Calculated properties

1. H/Si0.5Ge0.5(100)-(2×1) (1 H per dimer atom) + HCl (2.4 nm⁻²), recoil ejection of GeH2 from the surface, 5.174 eV of recoil energy imparted along the outward normal to the entire GeH2 moiety, attached via 2 Ge–Ge bonds with its Ge lying 3.11 Å beneath the topmost atom, 1.22 nm² simulation cell, 0 K, single run: r2SCAN molecular dynamics kinetic energy of GeH2 along the surface normal at t = 248.9 fs 0.33 eV, kinetic energy of GeH2 along the surface normal at t = 304.2 fs 0.33 eV, kinetic energy of GeH2 along the surface normal at t = 359.31 fs 0.31 eV